orthorhombic Sc₃CoAg₂ (Cmmm, no. 65) was studied in HSE06, where its computed VBM–CBM gap equals 0.0 eV. Mn substituting for Co (site 1 of 3) in FeCo3B4 (Pm) (1 in 12) was studied in PBEsol, where its N(E) within ~0.4 eV of EF equals 0.638 states/eV per atom, its spin polarization near the Fermi level equals -32.81 %, its net spin magnetization integrated over the cell equals 5.759 μB and its maximum local spin moment equals 1.519 μB. Within vdW-DF2, a neutral oxygen monovacancy (V_O) (next to 2 Ti) in trigonal Ba₃Ti₂MnO₉ (P-3m1, no. 164) (45-atom cell, chemical potentials of the pure elements) (remark: doubtful: it includes the strain energy of another functional's geometry) is found to have a defect formation energy of 4.5 eV. A neutral Li interstitial in Ba2UNiO6 (Fm-3m) (40-atom cell, from the pure elements) was studied in MS0 (remark: doubtful: it includes the strain energy of another functional's geometry), where its defect formation energy equals 0.3 eV. Within r²SCAN, a neutral yttrium monovacancy (V_Y) in trigonal Y₃AgAl₃Ge₂ (P31m, no. 157) (27-atom cell, chemical potentials of the pure elements) is found to have a defect formation energy of 2.7 eV. Within PBEsol, tetragonal VWGeSi₃ (P4mm, no. 99) is found to have a N(E) within ~0.4 eV of EF of 0.319 states/eV per atom. HfTi2SiO8 (Cmm2) was studied in HSE06, where its computed maximum bandgap in the neighbourhood of the Fermi energy equals 3.405 eV and its computed HOMO-LUMO gap equals 3.405 eV. Within HSE06, a neutral silicon monovacancy (V_Si) (5-fold site) in orthorhombic ZrPd₂Si₂ (Cmc2₁, no. 36) (30-atom host supercell) is found to have a N(E) within ~0.4 eV of EF of 0.358 states/eV per atom. Within HSE06, the (001) surface of Fe2GeO5 (Cmcm) (4.7 Å film) (remark: doubtful: this k-mesh is coarse for a metal) is found to have an E_vac − EF of 6.5 eV. A (10-10)-cut slab of BaO (thickness ≈ 8 Å, Pb substituted for the outermost Ba) was studied in SCAN+rVV10, where its computed smallest direct gap equals 1.696 eV. Within r²SCAN+D3(BJ), a phosphorus atom occupying a sulfur lattice site (P_S) (next to 3 Hf) in trigonal HfSn₂S₂Se₄ (P3m1, no. 156) (1 out of 8) is found to have an energy of substitution of 2.8 eV. A chlorine atom occupying an oxygen lattice site (Cl_O) (site 1 of 4) in tetragonal BaNb₇O₉ (P4/mmm, no. 123) (1 out of 18) was studied in r²SCAN, where its N(E) within ~0.4 eV of EF equals 0.244 states/eV per atom. monoclinic Ag₆Al (C2/m, no. 12) was studied in MACE-MPA-0 (machine-learned potential) (remark: without LO-TO splitting), where its highest optical phonon frequency at Γ equals 177 cm^-1. An arsenic atom occupying a tellurium lattice site (As_Te) (site 3 of 5) in monoclinic Ge₇S₂Te₅ (Cm, no. 8) (1 out of 15) was studied in PET-OMat-S (machine-learned potential), where its energy of substitution equals 0.4 eV. Within PBEsol, a neutral antimony-on-phosphorus antisite (Sb_P) (site 4 of 4) in orthorhombic In₄AlP₄Sb (Imm2, no. 44) (30-atom cell, chemical potentials of the pure elements) is found to have a defect formation energy of 0.7 eV. hexagonal Sc₃ZnAl₃Ge₂ (10-10) (P-62m, no. 189) (17.6 Å thick film) was studied in PBEsol, where its E_vac − EF equals 3.5 eV.